Computed values

As1 Nb1 P1 Ta1 [Imm2, orthorhombic] by DFT (PBE) → density of states within about 0.2 eV of the Fermi energy 0.161 states/eV per atom, average electron speed at the Fermi level 3.498 10⁵ m/s
Au3 In1, (100) surface slab, thickness ≈ 7 Å by DFT (PBE) → density of states within about 0.2 eV of the Fermi energy 0.432 states/eV per atom
Hf3 S1 Se2 Te3 [Cm, monoclinic] by PBE+D3(BJ) → density of states within about 0.2 eV of the Fermi energy 0.198 states/eV per atom
V2N [I41/amd], (110) surface, 7.0 Å film by WC → density of states within about 0.2 eV of the Fermi energy 0.936 states/eV per atom
Al1 Ru2 Ta1 [P4/mmm, tetragonal], (110) slab, thickness t = 4.4 Å by DFT (PBE) → density of states within about 0.2 eV of the Fermi energy 1.021 states/eV per atom
Mn1 V1 [Pm-3m, cubic], (110) slab, thickness t = 8.0 Å by DFT (PBEsol) (remark: doubtful) → density of states within about 0.2 eV of the Fermi energy 1.055 states/eV per atom
Ni1 Pt1 [C2/m, monoclinic], (100) slab, thickness t = 8.7 Å by DFT (PBEsol) → density of states within about 0.2 eV of the Fermi energy 1.702 states/eV per atom, spin polarisation of the electronic states near the Fermi level -66.31 %, maximum site-projected spin moment 0.835 Bohr magnetons
Hf1 Ta3 [Cmmm, orthorhombic] by DFT (PBEsol) → density of states within about 0.2 eV of the Fermi energy 1.470 states/eV per atom
Co1 Cu1 [P-6m2, hexagonal], (11-20) slab, thickness t = 6.1 Å by DFT (PBE) → density of states within about 0.2 eV of the Fermi energy 1.040 states/eV per atom, spin polarisation of the electronic states near the Fermi level -71.07 %, maximum site-projected spin moment 1.813 Bohr magnetons
Hf2VRh [P4/mmm] by DFT (r2SCAN) → density of states within about 0.2 eV of the Fermi energy 0.981 states/eV per atom, average electron speed at the Fermi level 3.358 10⁵ m/s
Nb1 Sc1 Si2 [Pmc2_1, orthorhombic] by DFT (PBE) → density of states within about 0.2 eV of the Fermi energy 0.266 states/eV per atom
TiTaCN [R3m], (11-20) surface, 4.6 Å film by DFT (PBEsol) (remark: doubtful) → density of states within about 0.2 eV of the Fermi energy 0.472 states/eV per atom
Co2 In1 Sb1 [C2/m, monoclinic], (100) slab, thickness t = 18.1 Å by DFT (PBEsol) → density of states within about 0.2 eV of the Fermi energy 0.898 states/eV per atom
FeB-type HfSi [Pnma], (100) surface, 6.9 Å film by RPBE → density of states within about 0.2 eV of the Fermi energy 0.443 states/eV per atom
Cu1 Hf2 Ni1 [Amm2, orthorhombic], (010) slab, thickness t = 9.7 Å by DFT (PBEsol) → density of states within about 0.2 eV of the Fermi energy 0.970 states/eV per atom
ReFe3 [P63/mmc], (0001) surface, 4.0 Å film by DFT (PBE) → density of states within about 0.2 eV of the Fermi energy 1.296 states/eV per atom, spin polarisation of the electronic states near the Fermi level -0.42 %, maximum site-projected spin moment 0.918 Bohr magnetons
LaScSi [I4/mmm], (100) surface, 6.5 Å film by DFT (PBE) → density of states within about 0.2 eV of the Fermi energy 1.557 states/eV per atom
Ge1 Ni2 Si1 [Pmc2_1, orthorhombic], (010) slab, thickness t = 17.2 Å by DFT (PBE) → density of states within about 0.2 eV of the Fermi energy 0.453 states/eV per atom
S1 Se1 Ti1 [P3m1, trigonal], two-dimensional (2D) nanosheet, 1-layer-thick film by DFT (PBEsol) → density of states within about 0.2 eV of the Fermi energy 0.271 states/eV per atom
WC-type MoN [P-6m2, hexagonal], (11-20) slab, thickness t = 8.6 Å by DFT (PBE) → density of states within about 0.2 eV of the Fermi energy 0.632 states/eV per atom
As1 Ga2 Sb1 [P4mm, tetragonal], two-dimensional (2D) nanosheet, 3-layer slab by PBEsol+D3 → density of states within about 0.2 eV of the Fermi energy 0.264 states/eV per atom
Bi1 Ga1 Zr2 [Amm2, orthorhombic], (010) slab, thickness t = 5.9 Å by DFT (PBE) → density of states within about 0.2 eV of the Fermi energy 1.081 states/eV per atom
Cr2 Tl1 [I4/mmm, tetragonal], (100) slab, thickness t = 6.1 Å by vdW-DF-cx (remark: doubtful) → density of states within about 0.2 eV of the Fermi energy 0.791 states/eV per atom
As1 Co2 Sb1 [Cm, monoclinic], (010) slab, thickness t = 16.4 Å by DFT (LDA) → density of states within about 0.2 eV of the Fermi energy 0.756 states/eV per atom